[r2SCAN shifted to the HSE06 gap] NaY2TaO6 (R3): long-wavelength index of refraction = 1.90, electronic part of the relative permittivity (εel) = 3.61, index of refraction at 589 nm = 1.93, static electronic birefringence = 0.035, birefringence at a wavelength of 589 nm = 0.038, Abbe value = 42
[r2SCAN+rVV10] K7O2BrCl2 (I4/mmm): Br quadrupolar coupling magnitude = 9.55 MHz, highest nuclear quadrupole resonance frequency of bromine = 4.78 MHz, Vzz at the Cl nucleus = -0.98 ×10²¹ V/m², (Vxx − Vyy)/Vzz at the Cl site = 0.00, Cl quadrupolar coupling magnitude = 1.93 MHz, highest nuclear quadrupole resonance frequency of chlorine = 0.965 MHz
[r2SCAN+rVV10] C6H4KN3O3S (P2_12_12_1): hydrostatic pressure coefficient of the energy gap = -11.4 meV/GPa, calculated dE_g/d ln V = 0.24 eV, calculated change in the smallest direct energy gap per unit volumetric strain = 0.13 eV, bulk modulus = 20.8 GPa
[r2SCAN+rVV10] K2Ho2PaS6 (C2/m): valence-band effective DOS at room temperature = 9.1e+20 cm⁻³, VB1–VB2 splitting in the spin channel of the VBM = 2.31 eV, absolute energy difference between the majority- and minority-spin VBMs = 2.30 eV
[DFT-r2SCAN] MnAu2Zn5 (I4/mmm): Vzz at the Mn nucleus = 0.84 ×10²¹ V/m², (Vxx − Vyy)/Vzz at the Mn site = 0.00, Mn quadrupolar coupling magnitude = 6.72 MHz, highest nuclear quadrupole resonance frequency of manganese = 2.02 MHz
[DFT-r2SCAN] La3RhSn5 (P-62m): shortest Rh–Sn bond length = 2.91 Å, shortest La–Rh bond length = 3.03 Å, nearest-neighbour Sn–Sn distance = 3.13 Å
[DFT-r2SCAN] Ca6ZnGa3 (P2_1/m): ΔHf = -0.34 eV/atom
[DFT-r2SCAN] YZr2As3 (Immm): ε2^inter(0.5 eV) = 27, ε2^inter(0.75 eV) = 24, ε2^inter(1 eV) = 11, ε2^inter(1.25 eV) = 7.4, ε2^inter(1.5 eV) = 6.8, ε2^inter(2 eV) = 7.7
[r2SCAN shifted to the HSE06 gap] Bi2AuPuO8 (P-1): refractive index at 589 nm at 49° to the c axis = 2.31, refractive index at 589 nm at 47° to the c axis = 2.79, refractive index at 589 nm in a direction 44° from the a axis = 2.89
[r2SCAN+U shifted to the HSE06 gap] Ba3Mn2PtO9 (R-3m): ordinary-ray index of refraction at a wavelength of 589 nm = 2.35, RI at 589 nm (along c) = 2.55
[DFT-r2SCAN] Y6Ir2Ga (Immm), Ir-193 Mossbauer data: average isomer shift relative to Ir metal = 2.39 mm/s
[DFT-r2SCAN] NbVSnC (P-3m1): Nb 4d partial density of states at the Fermi level per eV per Nb atom = 0.67, V 3d partial density of states at the Fermi level per eV per V atom = 1.01, Sn 5s partial density of states at the Fermi level per eV per Sn atom = 0.041, Sn 5p partial density of states at the Fermi level per eV per Sn atom = 0.20, C 2p partial density of states at the Fermi level per eV per C atom = 0.098
[DFT-r2SCAN] Cs2U3HfO12 (R-3m): average net Bader charge per Cs atom = 0.92 e, average net Bader charge per U atom = 3.04 e, average net Bader charge per Hf atom = 2.76 e, average net Bader charge per O atom = -1.14 e
[DFT-r2SCAN] Sr2ScPt4Al3 (P-4m2): Sr 4d partial density of states at the Fermi level per eV per Sr atom = 0.41, Sc 3d partial density of states at the Fermi level per eV per Sc atom = 0.69, Pt 5d partial density of states at the Fermi level per eV per Pt atom = 0.26, Al 3p partial density of states at the Fermi level per eV per Al atom = 0.50
[r2SCAN+rVV10] C11H6ClMnO4S (P-1): occupation n_2p per O atom = 4.4, oxygen 2p band centre (filled states only, valence band top at zero) = -6.29 eV, occupation n_3p per S atom = 4.2, sulfur 3p band centre (filled states only, valence band top at zero) = -2.26 eV, occupation n_3p per Cl atom = 5.1, chlorine 3p band centre (filled states only, valence band top at zero) = -2.98 eV
[DFT-r2SCAN] Ta6PtSn (Pm-3): reflectivity at 450 nm = 54 %, reflectivity at 550 nm = 63 %, reflectivity at 633 nm = 65 %, reflectivity at 650 nm = 64 %
[DFT-r2SCAN] Sr2NiAuIn4 (Amm2): mean imaginary part of the interband dielectric function from 800 to 2500 nm = 31
[DFT-r2SCAN] NdB2C2 (P4/mbm): mean Bader basin volume V_Bader of Nd = 17.9 Å^3, mean Bader basin volume V_Bader of B = 3.7 Å^3, mean Bader basin volume V_Bader of C = 15.1 Å^3
[DFT-r2SCAN] Nb5Cr4Ru (P4/mmm): stiffness coefficient c11 = 359 GPa, stiffness coefficient c12 = 118 GPa, stiffness coefficient c13 = 119 GPa, stiffness coefficient c33 = 361 GPa, stiffness coefficient c44 = 38.0 GPa, stiffness coefficient c66 = 49.0 GPa
[DFT-r2SCAN] Sr6Au3N (P2_1/c): mean atomic volume = 31.4 A^3/atom
[r2SCAN+rVV10] ordered Sn3AsTe0.5S1.5 (C2/m): D(EF) = 0.37 per eV per atom
[DFT-r2SCAN] BaMgAlSi2 (I-4m2) (remark: metallic, and in good metals electrons carry most of the heat): K/G = 1.50, longitudinal acoustic velocity = 5.31 km/s, transverse speed of sound = 3.16 km/s, average elastic wave velocity vm = 3.50 km/s, θD = 368 K, κph,min = 0.81 W/m-K
[DFT-HSE06] Rb2KAu3As2 (R-3m): calculated Eg^dir = 1.85 eV, calculated band gap including spin-orbit coupling = 1.59 eV, calculated smallest direct gap including spin–orbit coupling (SOC) = 1.60 eV
[DFT-r2SCAN] Zr4C2P (Cmcm): average net Bader charge per Zr atom = 1.57 e, average net Bader charge per C atom = -2.19 e, average net Bader charge per P atom = -1.90 e